Calculated properties

wurtzite GaN, silicon-magnesium pair (Si_Ga–Mg_Ga), charge 0, C1 symmetry, local vibrational mode: the highest of 9, mainly a stretch of N-Si by DFT (r2SCAN) → ²⁸Si→³⁰Si isotope shift of the harmonic frequency for the defect's Si atom -6.4 cm-1, harmonic ¹⁴N → ¹⁵N isotope shift for an N atom 1.74 Å from the defect Si atom -18.4 cm-1
cubic Y2O3 (Ia-3), Si on Y's site next to interstitial H, charge +2, C1 symmetry, local vibrational mode: the 7th highest of 7 by DFT (r2SCAN) (remark: its lab check passed, but had no case like this) → ²⁸Si→³⁰Si isotope shift of the harmonic frequency for the defect's Si atom -3.2 cm-1
3C-SiC (F-43m), B on Si's site next to P on Si's site, 3C polytype, charge 0, Cs symmetry, local vibrational mode: the 3rd highest of 4, in a phonon gap by DFT (r2SCAN) (remark: its lab check passed, but had no case like this) → harmonic vibrational frequency shift on substituting ¹⁰B for the defect's ¹¹B 6.5 cm-1
ferroelectric orthorhombic HfO2, silicon-nitrogen pair (Si_Hf–N_O), charge +1, at a 3-fold site of O, C1 symmetry, local vibrational mode: the 2nd highest of 3, mainly a stretch of O-Si by DFT (r2SCAN) (remark: its lab check passed, but had no case like this) → ²⁸Si→³⁰Si isotope shift of the harmonic frequency for the defect's Si atom -6.1 cm-1, ¹⁶O → ¹⁸O isotope shift of the harmonic frequency for an O atom 1.66 Å from the defect Si atom -22.3 cm-1